{"formula": "TiSnS4", "sg": "No. 74", "case": "-0.5% axial strain in the [001] direction", "xc": "PBE", "largest Sn–ligand distance in the first coordination shell [Å]": 2.630, "mean transverse strain ε_trans [%]": 0.146}